Mo13 V2 (001) (#2), film 12.7 angstroms in thickness | r²SCAN | mean distance to the nearest neighbour 2.600 Å | distance between the film's outermost nuclei 11.88 Å | shortest distance between two atoms 2.502 Å
CoNiAl6 (R3m), (11-20) surface, 6.9 Å film | r²SCAN | mean distance to the nearest neighbour 2.567 Å | distance between the film's outermost nuclei 5.554 Å | shortest distance between two atoms 2.301 Å
Hf1 Pd4 Pt3 (010) (#71), film 9.9 angstroms in thickness | r²SCAN | mean distance to the nearest neighbour 2.725 Å | distance between the film's outermost nuclei 8.080 Å | shortest distance between two atoms 2.664 Å
ordered Rb0.5K0.5AgTe (11-20) (#164), film 9.5 angstroms in thickness | HSE | mean distance to the nearest neighbour 2.929 Å | distance between the film's outermost nuclei 7.541 Å | shortest distance between two atoms 2.627 Å
At2 Cd1 (#166), free-standing 2D crystal, 1-layer-thick film | HSE06+D3 | mean distance to the nearest neighbour 3.090 Å | height between the outermost atoms 3.569 Å | lattice constant a 4.369 Å
Cu2 Pd1 Pt1, film with its surfaces parallel to the (110) planes, ~8 Å thick, outermost Cu replaced by Au | GGA-PBEsol | mean distance to the nearest neighbour 2.579 Å | height between the outermost atoms 7.205 Å | distance from a replaced site to the nearest atom of the rest of the film 2.635 Å
ordered W1.5Mo0.5Cr (110) (#123), film 6.5 angstroms in thickness | r²SCAN | mean distance to the nearest neighbour 2.566 Å | distance between the film's outermost nuclei 4.415 Å | shortest distance between two atoms 2.510 Å
Cr1 Ir4, film with its surfaces parallel to the (110) planes, ~8 Å thick ({210} of the parent cubic lattice), outermost Ir replaced by Au | GGA-PBEsol | mean distance to the nearest neighbour 2.640 Å | height between the outermost atoms 7.776 Å | distance from a replaced site to the nearest atom of the rest of the film 2.712 Å
Cs3GaF6 (R-3), (11-20) surface, 10.1 Å film | HSE | mean distance to the nearest neighbour 2.210 Å | distance between the film's outermost nuclei 9.194 Å | shortest distance between two atoms 1.863 Å
Co1 Fe3 Mn1 (100) (#44), film 4.8 angstroms in thickness | GGA-PBEsol (remark: doubtful: the cells may differ in a second way, such as a distortion that only some of them made, so their differences needn't come from the stated change) | mean distance to the nearest neighbour 2.360 Å | distance between the film's outermost nuclei 4.431 Å | shortest distance between two atoms 2.303 Å
LaRhNiGa2 (P4/nmm), (100) surface, 6.4 Å film | r²SCAN | mean distance to the nearest neighbour 2.519 Å | distance between the film's outermost nuclei 4.649 Å | shortest distance between two atoms 2.320 Å
bct Sn (001) (#139), film 6.7 angstroms in thickness | GGA-PBEsol | mean distance to the nearest neighbour 3.038 Å | distance between the film's outermost nuclei 4.341 Å | shortest distance between two atoms 3.038 Å
Al1 Pd5 Zn4 (101) (#123), film 9.0 angstroms in thickness | r²SCAN | mean distance to the nearest neighbour 2.545 Å | distance between the film's outermost nuclei 8.242 Å | shortest distance between two atoms 2.460 Å
Au1 Cu1 Si1 (110) (#216), film 10.1 angstroms in thickness | r²SCAN | mean distance to the nearest neighbour 2.432 Å | distance between the film's outermost nuclei 8.234 Å | shortest distance between two atoms 2.366 Å
ordered Cs1.5Rb1.5Bi, film with its surfaces parallel to the (11-20) planes, ~10 Å thick, outermost Cs replaced by K | GGA-PBEsol | mean distance to the nearest neighbour 3.698 Å | height between the outermost atoms 7.230 Å | distance from a replaced site to the nearest atom of the rest of the film 3.633 Å
Sr2PdAl (R3m), (11-20) surface, 8.7 Å film | r²SCAN | mean distance to the nearest neighbour 2.800 Å | distance between the film's outermost nuclei 6.690 Å | shortest distance between two atoms 2.420 Å
Ba1 O6 Ru2 (100) (#55), film 6.0 angstroms in thickness | r²SCAN | mean distance to the nearest neighbour 1.950 Å | distance between the film's outermost nuclei 4.802 Å | shortest distance between two atoms 1.810 Å
TaNi2Al5 (I4/mmm), (100) surface, 5.9 Å film | r²SCAN | mean distance to the nearest neighbour 2.464 Å | distance between the film's outermost nuclei 4.185 Å | shortest distance between two atoms 2.316 Å
Nb5In (P4/mmm), (110) surface, 7.2 Å film | r²SCAN | mean distance to the nearest neighbour 2.784 Å | distance between the film's outermost nuclei 5.534 Å | shortest distance between two atoms 2.726 Å
Mg1 Rh5 Zr4 (110) (#123), film 9.2 angstroms in thickness | r²SCAN | mean distance to the nearest neighbour 2.691 Å | distance between the film's outermost nuclei 7.123 Å | shortest distance between two atoms 2.530 Å
Nb1 Pd6 Pt2 (001) (#12), film 17.7 angstroms in thickness | r²SCAN | mean distance to the nearest neighbour 2.723 Å | distance between the film's outermost nuclei 15.71 Å | shortest distance between two atoms 2.683 Å
9R Cu (0001), film 12.4 angstroms in thickness | r²SCAN | mean distance to the nearest neighbour 2.517 Å | distance between the film's outermost nuclei 10.33 Å | shortest distance between two atoms 2.515 Å
Cd1 Cl6 Ir1 Rb1 (11-20) (#149), film 6.5 angstroms in thickness | HSE | mean distance to the nearest neighbour 2.417 Å | distance between the film's outermost nuclei 6.215 Å | shortest distance between two atoms 2.241 Å
B2 Er1 Fe2 (100) (#139), film 7.1 angstroms in thickness | GGA-PBEsol | mean distance to the nearest neighbour 2.061 Å | distance between the film's outermost nuclei 5.159 Å | shortest distance between two atoms 1.760 Å
Ba2 Bi1 I1 (11-20) (#166), film 12.6 angstroms in thickness | r²SCAN | mean distance to the nearest neighbour 3.476 Å | distance between the film's outermost nuclei 10.40 Å | shortest distance between two atoms 3.389 Å
Ga1 Ru1 Sc1 Zr1 (110) (#99), film 4.6 angstroms in thickness | r²SCAN | mean distance to the nearest neighbour 2.689 Å | distance between the film's outermost nuclei 2.365 Å | shortest distance between two atoms 2.577 Å
Al2 Ga2 Mg1 (100) (#139), film 8.2 angstroms in thickness | r²SCAN | mean distance to the nearest neighbour 2.613 Å | distance between the film's outermost nuclei 6.579 Å | shortest distance between two atoms 2.439 Å
Al3 As1 B1 P3 (100) (#25), film 9.2 angstroms in thickness | HSE | mean distance to the nearest neighbour 2.225 Å | distance between the film's outermost nuclei 8.352 Å | shortest distance between two atoms 1.933 Å
Fe2 Hf1 Si2 (010) (#57), film 3.5 angstroms in thickness | GGA-PBEsol | mean distance to the nearest neighbour 2.273 Å | distance between the film's outermost nuclei 2.829 Å | shortest distance between two atoms 2.251 Å
Pt1 Si2 Ti1 (010) (#31), film 11.1 angstroms in thickness | r²SCAN | mean distance to the nearest neighbour 2.489 Å | distance between the film's outermost nuclei 10.08 Å | shortest distance between two atoms 2.362 Å
ordered Cd0.2Zn0.8Se0.8Te0.2 (010) (#44), film 8.2 angstroms in thickness | HSE | mean distance to the nearest neighbour 2.467 Å | distance between the film's outermost nuclei 6.924 Å | shortest distance between two atoms 2.414 Å
SrCaAg (I4mm), (100) surface, 9.5 Å film | r²SCAN | mean distance to the nearest neighbour 3.180 Å | distance between the film's outermost nuclei 7.782 Å | shortest distance between two atoms 3.043 Å